We ran r²SCAN on r²SCAN+rVV10 geometries on one N2 molecule in amorphous SiO₂ with one OH group per six Si atoms (Si₃₆O₇₅H₆ model) (remark: not checked against measurements; the glass is a bond-switching model; in some cells the top is approximate, as no saddle converged, or the barrier is only a lower bound for its path) and found that its energy barrier for permeation from the gas phase to the highest saddle point on the most favourable path through the glass, median across 5 simulation cells is 1.03 eV and its median migration energy Em of 5 model cells (deepest site to the peak of the lowest-barrier path across the glass) is 1.06 eV. We ran rev-vdW-DF2 on r²SCAN+rVV10 geometries on one Kr atom in glassy Si₄O₅N₂ (remark: not checked against measurements; a learned potential made the glass) and found that its energy barrier for permeation from the gas phase to the highest saddle point on the most favourable path through the glass, median across 5 simulation cells is 2.95 eV and its median migration energy Em of 5 model cells (deepest site to the peak of the lowest-barrier path across the glass) is 3.17 eV. When one Ar atom in hydrogenated amorphous silicon carbon nitride (SiCN:H) with 21 at.% H (model composition Si₄₆N₃₂C₂₆H₂₈) (at the limiting constriction of one cell, ringed by 6 Si, 3 C and 3 N atoms, centre 1.29 Å from the nearest atom of the unperturbed matrix, nearest contact Ar–H at 1.98 Å) is calculated with PBE0-D3(BJ) on r²SCAN+rVV10 geometries (remark: not checked against measurements; the glass is a bond-switching model), the Ea for permeation (highest transition state on the easiest route through the glass vs. the free gas) is 4.58 eV and the migration energy Em (deepest site to the peak of the lowest-barrier path across the glass) is 4.71 eV. When one H2O molecule in glassy Al₂SiO₅ (at one supercell's bottleneck, ringed by 3 Al, 4 Si and 7 O atoms and centred 1.45 Å from the nearest atom of the empty host, with a closest H–O contact of 1.71 Å) is calculated with rev-vdW-DF2 on r²SCAN+rVV10 geometries (remark: not checked against measurements; a learned potential made the glass; for the intact gas, which may also react with the glass), the Ea for permeation (highest transition state on the easiest route through the glass vs. the free gas) is 1.19 eV and the migration energy Em (deepest site to the peak of the lowest-barrier path across the glass) is 2.03 eV. When one NH3 molecule in Si₄₄N₆₂H₂₆ model of a-SiN:H with 20% hydrogen content (in the ring of 9 Si and 9 N atoms forming one cell's bottleneck, centred 1.7 Å from the nearest atom of the undisturbed network, closest approach 1.66 Å (N to H)) is calculated with r²SCAN+rVV10 (remark: not checked against measurements; the glass is a bond-switching model; for the intact gas, which may also react with the glass), the Ea for permeation (highest transition state on the easiest route through the glass vs. the free gas) is 0.94 eV, the migration energy Em (deepest site to the peak of the lowest-barrier path across the glass) is 1.71 eV and the ZPE correction to the activation energy of permeation is 0.13 eV. We ran PBE0-D3(BJ) on r²SCAN+rVV10 geometries on one He atom in glassy Ga₂O₃ (bottleneck geometry for a single cell: centre to nearest atom of the empty glass 1.59 Å, ring composition 4 Ga and 4 O, shortest guest–glass separation He···O 2.06 Å) (remark: not checked against measurements; a learned potential made the glass) and found that its Ea for permeation (highest transition state on the easiest route through the glass vs. the free gas) is 1.46 eV and its migration energy Em (deepest site to the peak of the lowest-barrier path across the glass) is 1.38 eV. When one NO molecule in OSG (SiCOH) with two methyl groups per three Si atoms (modeled as Si₂₇C₁₈O₄₅H₅₄) (at one supercell's bottleneck, with a closest O–H contact of 2.51 Å and its centre 1.74 Å from the nearest atom of the empty host) is calculated with r²SCAN on r²SCAN+rVV10 geometries (remark: not checked against measurements; the glass is a bond-switching model; the search can miss sites where the gas takes an electron or reacts; what the saddle joins is unconfirmed; the top is approximate, as no saddle converged), the Ea for permeation (highest transition state on the easiest route through the glass vs. the free gas) is 0.07 eV. We ran r²SCAN on r²SCAN+rVV10 geometries on one CO molecule in amorphous SiO₂ structure of typical density obtained via bond-switching moves (bottleneck geometry for a single cell: centre to nearest atom of the empty glass 2.41 Å, ring composition 8 Si and 8 O, shortest guest–glass separation C···O 2.49 Å) (remark: not checked against measurements; the glass is a bond-switching model) and found that its Ea for permeation (highest transition state on the easiest route through the glass vs. the free gas) is 0.90 eV and its migration energy Em (deepest site to the peak of the lowest-barrier path across the glass) is 0.97 eV. When one H2 molecule in amorphous Si₂₈B₂₄N₅₄C₈H₁₀ cell representing SiBCN with 8 at.% H (at one supercell's bottleneck, ringed by 4 Si, 3 B and 7 N atoms and centred 1.89 Å from the nearest atom of the empty host, with a closest H–N contact of 1.93 Å) is calculated with rev-vdW-DF2 on r²SCAN+rVV10 geometries (remark: not checked against measurements; the glass is a bond-switching model; for the intact gas, which may also react with the glass), the Ea for permeation (highest transition state on the easiest route through the glass vs. the free gas) is 1.22 eV and the migration energy Em (deepest site to the peak of the lowest-barrier path across the glass) is 1.40 eV. When one CO2 molecule in carbon-bridged OSG (SiCOH) with bridging CH₂:O = 1:3 (model Si₃₂C₁₆O₄₈H₃₂) (bottleneck of one simulation box, ring composition Si9C1O8, nearest atom of the unperturbed glass 2.24 Å from the center, minimum guest–host separation r(O···H) = 2.08 Å) is calculated with r²SCAN+rVV10 (remark: not checked against measurements; the glass is a bond-switching model; a lower path may be missing), the Ea for permeation (highest transition state on the easiest route through the glass vs. the free gas) is 0.83 eV, the migration energy Em (deepest site to the peak of the lowest-barrier path across the glass) is 1.31 eV and the ZPE correction to the activation energy of permeation is 0.04 eV. When one HF molecule in amorphous silicon oxycarbide with 9% C and no H (modelled as Si42C10O64) (at one cell's bottleneck, in a ring of 9 Si and 9 O atoms, centred 2.42 Å from the nearest atom of the undisturbed glass, closest contact H to O 1.57 Å) is calculated with r²SCAN on r²SCAN+rVV10 geometries (remark: not checked against measurements; the glass is a bond-switching model; for the intact gas, which may also react with the glass), the Ea for permeation (highest transition state on the easiest route through the glass vs. the free gas) is -0.08 eV and the migration energy Em (deepest site to the peak of the lowest-barrier path across the glass) is 0.39 eV. When one NH3 molecule in fluorinated silica glass (SiOF) at 7 at.% F (simulated as Si₃₆F₈O₆₈) (at one supercell's bottleneck, with a closest H–F contact of 1.89 Å and its centre 2.37 Å from the nearest atom of the empty host) is calculated with r²SCAN on r²SCAN+rVV10 geometries (remark: not checked against measurements; the glass is a bond-switching model), the Ea for permeation (highest transition state on the easiest route through the glass vs. the free gas) is 0.19 eV and the migration energy Em (deepest site to the peak of the lowest-barrier path across the glass) is 0.63 eV.